I substituting for one Rh atom at a depth of 0.2 Å in Al/Rh-terminated RhAl(110) (I does not stay on-site when relaxed) was studied in RPBE on rescaled rev-vdW-DF2 geometries (remark: the same calculation in rev-vdW-DF2 missed its lab check on pure metals), where its substitution energy (I taken from gaseous HI minus ½ H2, Rh returned to solid Rh) equals 0.28 eV and its segregation energy (from the like site 4.3 Å deep, negative if this site is favored) equals -7.03 eV.

the Si_Mo defect 3.0 Å below the Mo(100) surface was studied in RPBE on rescaled rev-vdW-DF2 geometries (remark: the same calculation in rev-vdW-DF2 missed its lab check on pure metals), where its substitution energy (Si taken from solid Si, Mo returned to solid Mo) equals -0.56 eV and its segregation energy (from the like site 4.6 Å deep, negative if this site is favored) equals -0.50 eV.

P in place of one Ti atom 1.0 Å below the Si-terminated C54-TiSi2(111) surface (axes a < b < c, P relaxes off the site) was studied in RPBE on rescaled rev-vdW-DF2 geometries (remark: the same calculation in rev-vdW-DF2 missed its lab check on pure metals; the clean surface is partly reconstructed; metastable, as the impurity lies lower away from the site), where its substitution energy (P taken from gaseous PH3 minus 3/2 H2, Ti returned to solid Ti) equals 2.10 eV and its segregation energy (from the like site 4.7 Å deep, negative if this site is favored) equals -1.92 eV.

Within BEEF-vdW on rescaled rev-vdW-DF2 geometries, N substituting for one Ti atom at a depth of 3.1 Å in Si/Ti-terminated TiSi(210) (axes b < c < a, N relaxes off the site) (remark: the same calculation in rev-vdW-DF2 missed its lab check on pure metals) is found to have a substitution energy (N taken from gaseous NH3 minus 3/2 H2, Ti returned to solid Ti) of 3.43 eV and a segregation energy (from the like site 5.1 Å deep, negative if this site is favored) of -0.65 eV.

As substituting for one Co atom at a depth of 4.1 Å in Al/Co-terminated CoAl(110) was studied in RPBE on rescaled rev-vdW-DF2 geometries (remark: the same calculation in rev-vdW-DF2 missed its lab check on pure metals), where its substitution energy (As taken from gaseous AsH3 minus 3/2 H2, Co returned to ferromagnetic solid Co) equals 2.56 eV.

Within BEEF-vdW on rescaled rev-vdW-DF2 geometries, a single Ag-for-Nb substitution in the uppermost atomic plane of Nb(110) (remark: the same calculation in rev-vdW-DF2 missed its lab check on pure metals) is found to have a substitution energy (Ag taken from solid Ag, Nb returned to solid Nb) of -0.07 eV and a segregation energy (from the like site 4.6 Å deep, negative if this site is favored) of -0.75 eV.

Zn in place of one Si atom in the top plane of the Ru/Si-terminated CsCl-type RuSi(110) surface was studied in rev-vdW-DF2 (remark: this method missed its lab check on pure metals), where its substitution energy (Zn taken from solid Zn, Si returned to solid Si) equals 0.52 eV and its segregation energy (from the like site 4.2 Å deep, negative if this site is favored) equals -0.24 eV.

Within r2SCAN+rVV10 on rescaled rev-vdW-DF2 geometries, Zr_Si in MoSi2(112) (tetragonal phase, Si termination, depth 2.5 Å) (remark: the same calculation in rev-vdW-DF2 missed its lab check on pure metals) is found to have a substitution energy (Zr taken from solid Zr, Si returned to solid Si) of 1.13 eV and a segregation energy (from the like site 4.4 Å deep, negative if this site is favored) of -0.24 eV.

Within r2SCAN+rVV10 on rescaled rev-vdW-DF2 geometries, the Al_Si defect 0.6 Å beneath the Ni-terminated (100) surface of δ-Ni2Si (indexed with b < a < c) (remark: the same calculation in rev-vdW-DF2 missed its lab check on pure metals; the clean slab may be magnetic) is found to have a substitution energy (Al taken from solid Al, Si returned to solid Si) of 0.48 eV.

Within BEEF-vdW on rescaled rev-vdW-DF2 geometries, the C_Ru defect 2.1 Å below the Ru(0001) surface (C does not stay on-site when relaxed) (remark: the same calculation in rev-vdW-DF2 missed its lab check on pure metals) is found to have a substitution energy (C taken from gaseous CH4 minus 2 H2, Ru returned to solid Ru) of 4.08 eV and a segregation energy (from the like site 4.2 Å deep, negative if this site is favored) of -0.43 eV.

one germanium atom incorporated on the nickel sublattice of NiSi at 0.3 Å below the Ni/Si-terminated (111) face (indexed with b < a < c) was studied in r2SCAN+rVV10 on rescaled rev-vdW-DF2 geometries (remark: the same calculation in rev-vdW-DF2 missed its lab check on pure metals), where its substitution energy (Ge taken from solid Ge, Ni returned to ferromagnetic solid Ni) equals 1.21 eV and its segregation energy (from the like site 4.0 Å deep, negative if this site is favored) equals -1.92 eV.

substitutional Ir on the Ni site in amorphous Ni50Ta50 (mean of the per-site values) was studied in r²SCAN (remark: not checked against measurements; a learned potential made the glass; only 2 sites gave a value), where its substitution energy (against bulk Ir and bulk Ni) equals -0.63 eV.